Simulation summary

| Compound | Symmetry | Functional | Wavelength (dip in reflectance) [nm] | Reflectance (dip in reflectance) [%] |
|---|---|---|---|---|
| Sc8CAs3S3 | R-3m | r²SCAN | 700 | 22 |
| Zn2Ca | P63/mmc | r²SCAN | 570 | 66 |
| Sc4ZrRh5 | P4/mmm | r²SCAN | 410 | 30 |
| Ga2IrRu | Fm-3m | r²SCAN | 710 | 29 |